DFT results

compound	symmetry	case	method	result
VZrSiGe	Pmm2	pressurized to 2.5 GPa	DFT-PBEsol	unit-cell edge length a 3.600 angstrom; b-axis lattice constant 7.279 angstrom; lattice constant c 4.799 angstrom; density ρ 6.413 g/cm³; mean nearest-neighbor separation 2.549 angstrom; shortest Ge nearest-neighbour distance 2.499 angstrom
Sn₃Mg₄SiAs₈	P3m1	-	DFT-PBE	volume per atom 27.6 Å^3/atom
SnZnN₂	P-6m2	-	PET-MAD-S 1.6 (machine-learned potential)	volume per atom 12.8 Å^3/atom
tetragonal TiPbO₃	-	-	DFT-HSE06	calculated E_g 3.22 eV